First-principles data

| crystal | space group | case | theory | remark | result | experimental value |
|---|---|---|---|---|---|---|
| hexagonal FeGe | P6/mmm | - | GGA-PBEsol | - | unit-cell parameter a 4.914 Å; lattice parameter c 3.988 Å; ρ 7.674 g cm⁻³; average nearest-neighbor distance ⟨d$_{NN}$⟩ 2.449 Å; shortest interatomic distance 2.447 Å | a = 4.997 Å (hexagonal) |
| La2Si3N4O3 | P-421m | (100) surface, 11.7 Å film | MACE-MPA-0+D3(BJ) (machine-learned potential) | - | surface energy 2.40 J/m^2 | - |
| FeNiGe$_2$ | #31 | - | GGA-PBEsol | without LO-TO splitting | highest-frequency Γ mode without LO–TO splitting 316 cm^-1 | - |
| ThRu$_2$B$_2$ | #70 | neutral B self-interstitial (B$_{i}$), 30-atom cell, chemical potentials of the pure elements | r²SCAN | - | formation enthalpy 1.57 eV | - |